Calculated properties

1. monoclinic ordered Ga0.2Al0.8N (space group Cm), neutral vacant N site (site 5 of 5), 50-atom cell, from the pure elements: HSE06 (remark: doubtful: it includes the strain energy of another functional's geometry) E_f 6.3 eV